DFT results

amorphous SiO2 with 4.1 OH per nm², reaction O-H* + Ir(acac)3 → O-Ir(acac)2* + Hacac (Ir(acac)3 = tris(acetylacetonato)iridium) at a full inhibitor layer of (dimethylamino)trimethylsilane (bound by SiMe3(NMe2) + H* → SiC3H9* + C2H7N; 2.8 per nm²), less one molecule per cell,, 1.45 nm² cell, gas at 10 Pa by transition-state theory on rev-vdW-DF2//r2SCAN+rVV10 (remark: not checked against measurements; from a constrained structure, not a true saddle; one patch of a glass that a learned potential made; the slab has a lower form; the top may be a constrained point on the way into the layer; with estimated vibrations) => log₁₀ of the net reaction rate per surface site (s⁻¹) at 150 °C, side reactions ignored -17.1, log₁₀ of the net reaction rate per surface site (s⁻¹) at 250 °C, side reactions ignored -14.7, log₁₀ of the net reaction rate per surface site (s⁻¹) at 350 °C, side reactions ignored -13.1